Simulation summary

Q: What does LAK on r²SCAN geometries give for an In atom (bonded to 5 O; to 6 O without the defect; 2.49 Å from the defect) at an O vacancy (charge 0; the missing O was bonded to 2 In, 1 Ga and 1 Zn; nearest metals Ga at 1.6 Å, Zn at 1.7 Å, In at 2.5 Å, In at 3.2 Å and Ga at 3.8 Å) in a-InGaZnO4 at a low density of 5.24 g/cm³ (remark: such values missed their lab check, which had only other elements; a learned potential made the glass)?
A: The quadrupole coupling C_Q of ¹¹⁵In is -251 MHz.

Task: estimate the rev-vdW-DF2//r²SCAN+rVV10 result for the reaction RuO4 → RuO3* + O* at a full inhibitor layer of trimethylamine (bound by NMe3 → C3H8N* + ½ H2; 3.2 per nm²), less one molecule per cell, on bare ruthenium(0001) (1.57 nm² surface unit cell) (remark: not checked against measurements; its electronic state is in doubt).
Answer: reaction energy (from the separated reactants to the adsorbed products) -4.70 eV

Q: What does optB88-vdW//r²SCAN+rVV10 give for the reaction [C4H9O3P]H* + Ru(EtCp)2 → [C4H9O3P]Ru(EtCp)* + EtCpH (Ru(EtCp)2 = bis(ethylcyclopentadienyl)ruthenium) at a full inhibitor layer of butylphosphonic acid (bound by BuPO3H2 + OH* → PC4H10O3* + H2O; 3.4 per nm²) on amorphous SiO2 with 4.1 OH/nm² (1.45 nm² surface unit cell) (remark: not checked against measurements; one patch of a glass that a learned potential made; the slab has a lower form)?
A: The reaction energy (from the separated reactants to the adsorbed products) is 0.43 eV.

Q: What does harmonic transition-state theory on rev-vdW-DF2 give for the reaction CH3CC* → CH2CC* + H* on Al/Co-terminated CoAl(110) (remark: this method missed its lab check on barriers)?
A: The log10 of the forward rate constant in s⁻¹ (200 °C) is 3.4, the log10 of the forward rate constant in s⁻¹ (300 °C) is 4.9, the log10 of the forward rate constant in s⁻¹ (400 °C) is 6.0 and the log10 of the backward rate constant in s⁻¹ (300 °C, per site at unit coverages) is 4.8.